Formula & Symmetry & System & Functional & Remark & WF [eV] \\
\hline
TaSn2S3Se3 & - & As substituting for S (site 1 of 3) in a sheet, 1 in 9 & r2SCAN & doubtful & 5.50 \\
1T-PtSe2 & P-3m1 & sheet, 4 layers & PBE+D3(BJ) & doubtful & 4.66 \\